[r2SCAN] Ti at the Σ7 (321)[-111] symmetric tilt grain boundary in fcc Ir, substituting for Ir 1.4 Å from the boundary plane, one solute atom per 0.83 nm² (remark: this method missed its lab check): dopant or impurity segregation energy, bulk Ir substitutional site as zero (negative if trapped) = 0.44 eV